Computed values

GGA-PBE run on polar orthorhombic HfO2 (space group Pca21, no. 29) (remark: doubtful) finished: mean nearest-neighbour distance = 2.068 Å
GGA-PBE run on cubic KBH4 (space group F-43m), +2% uniaxial strain along [110], other dimensions held finished: mean nearest-neighbour distance = 1.497 Å, shortest B–X distance (X in the first shell) = 1.230 Å, longest B bond length in the first coordination shell = 1.231 Å
GGA-PBEsol run on SnWO5 (space group Pmc21), on the lattice of TiWO5 finished: mean nearest-neighbour distance = 1.862 Å, ⟨dNN⟩ (Sn site, 5-fold coordination) = 2.011 Å
r²SCAN run on Os2 Ti1 (space group P63/mmc, no. 194), same cell size and shape as ZrOs2 finished: mean nearest-neighbour distance = 2.693 Å, ⟨dNN⟩ (Ti site, 16-fold coordination) = 3.089 Å
GGA-PBE run on Al1 In1 O3 (space group R3c, no. 161), biaxially strained by +1% in the (10-10) plane, cell otherwise fixed finished: mean nearest-neighbour distance = 1.959 Å, shortest O–X distance (X in the first shell) = 1.912 Å, longest O bond length in the first coordination shell = 2.308 Å
GGA-PBE run on Ag5 Au1 Sn2 (space group Pmm2, no. 25), same cell size and shape as Ag5CuSn2 finished: mean nearest-neighbour distance = 2.940 Å, ⟨dNN⟩ (Au site, 12-fold coordination) = 2.981 Å
r²SCAN run on N3 Nb1 Ta5 (space group Cm, no. 8), biaxially strained by +2% in the (001) plane, cell otherwise fixed finished: mean nearest-neighbour distance = 2.176 Å, shortest Ta–X distance (X in the first shell) = 2.166 Å, longest Ta bond length in the first coordination shell = 2.196 Å
r²SCAN run on Mg1 O6 Si2 Zn1 (space group Cm, no. 8), same cell size and shape as MgZnGe2O6 finished: mean nearest-neighbour distance = 1.760 Å, mean distance between the Si site and its first-shell neighbors = 1.824 Å
GGA-PBEsol run on Li2TaNbO6 (space group R-3), +3% uniaxial strain along [11-20], other dimensions held finished: mean nearest-neighbour distance = 1.993 Å, shortest Nb–X distance (X in the first shell) = 1.975 Å, longest Nb bond length in the first coordination shell = 2.001 Å
GGA-PBEsol run on Ba1 Mo1 O8 Sr1 W1 (space group I-4, no. 82), same cell size and shape as BaCaMoWO8 finished: mean nearest-neighbour distance = 1.907 Å, ⟨dNN⟩ (Sr site, 8-fold coordination) = 2.567 Å
r²SCAN run on C3 Nb1 Ta1 Ti1 (space group Pm, no. 6), [001]–[100] shear strain: +3% finished: mean nearest-neighbour distance = 2.191 Å, shortest Ti–X distance (X in the first shell) = 2.176 Å, longest Ti bond length in the first coordination shell = 2.258 Å
GGA-PBEsol run on S1 Te1 Ti1, two-dimensional crystal, both in-plane lattice constants changed by +2% finished: mean nearest-neighbour distance = 2.522 Å, distance between the outermost atomic planes = 3.051 Å, shortest Te–X distance (X in the first shell) = 2.791 Å, longest Te bond length in the first coordination shell = 2.791 Å
GGA-PBEsol run on Nb1 O5 Ta1 (space group Pm, no. 6), uniaxial strain ∥ [001]: +2%, transverse dimensions constant finished: mean nearest-neighbour distance = 1.928 Å, shortest O–X distance (X in the first shell) = 1.880 Å, longest O bond length in the first coordination shell = 2.189 Å
GGA-PBEsol run on Ca1 Hf2 O6 Pb1 (space group P4/mmm, no. 123), same cell size and shape as CaPbTi2O6 finished: mean nearest-neighbour distance = 2.099 Å, ⟨dNN⟩ (Hf site, 6-fold coordination) = 1.943 Å
GGA-PBEsol run on Ca2 O6 Sn1 Ti1 (space group I4/m, no. 87), same cell size and shape as Sr2TiSnO6 finished: mean nearest-neighbour distance = 2.087 Å, ⟨dNN⟩ (Ca site, 12-fold coordination) = 2.822 Å
GGA-PBEsol run on B2 Co1 Fe1 (space group Pmc21, no. 26), biaxially strained by -3.6% in the (001) plane, cell otherwise fixed finished: mean nearest-neighbour distance = 1.893 Å, shortest Fe–X distance (X in the first shell) = 2.008 Å, longest Fe bond length in the first coordination shell = 2.087 Å
rev-vdW-DF2 run on Bi1 Ge1 Sb1 Te4 (space group R3m, no. 160), [1-100]–[11-20] shear strain: +1.5% finished: mean nearest-neighbour distance = 3.003 Å, shortest Sb–X distance (X in the first shell) = 3.026 Å, longest Sb bond length in the first coordination shell = 3.169 Å
GGA-PBEsol run on Cd1 O6 Ta2 (space group P42/mnm, no. 136), same cell size and shape as MgTa2O6 finished: mean nearest-neighbour distance = 1.964 Å, ⟨dNN⟩ (Cd site, 6-fold coordination) = 2.186 Å
GGA-PBE run on As1 K2 Sb1 Sn2 (space group P3m1, no. 156), uniaxial strain ∥ [1-100]: +2%, transverse dimensions constant finished: mean nearest-neighbour distance = 3.072 Å, shortest Sn–X distance (X in the first shell) = 2.820 Å, longest Sn bond length in the first coordination shell = 2.929 Å
GGA-PBE run on Ba2InPO6 (space group P4/mmm), on the lattice of Ba2InVO6 finished: mean nearest-neighbour distance = 2.077 Å, ⟨dNN⟩ (P site, 2-fold coordination) = 1.580 Å
GGA-PBEsol run on Bi1 Mg1 Re1 Sb1 (space group I4/mmm, no. 139), same cell size and shape as LiReSbBi finished: mean nearest-neighbour distance = 2.865 Å, ⟨dNN⟩ (Mg site, 12-fold coordination) = 3.160 Å
GGA-PBEsol run on α-Sn (space group Fd-3m), +1.6% uniaxial strain along [001], other dimensions held finished: mean nearest-neighbour distance = 2.839 Å, shortest Sn–X distance (X in the first shell) = 2.839 Å, longest Sn bond length in the first coordination shell = 2.839 Å
GGA-PBEsol run on ordered Sn0.5Ge0.5Se, two-dimensional crystal, both in-plane lattice constants changed by +4% finished: mean nearest-neighbour distance = 2.588 Å, distance between the outermost atomic planes = 2.636 Å, shortest Se–X distance (X in the first shell) = 2.508 Å, longest Se bond length in the first coordination shell = 3.256 Å
r²SCAN run on monoclinic BaBiO3 (space group C2/m, no. 12), biaxially strained by +1.5% in the (001) plane, cell otherwise fixed finished: mean nearest-neighbour distance = 2.281 Å, shortest Bi–X distance (X in the first shell) = 2.149 Å, longest Bi bond length in the first coordination shell = 2.330 Å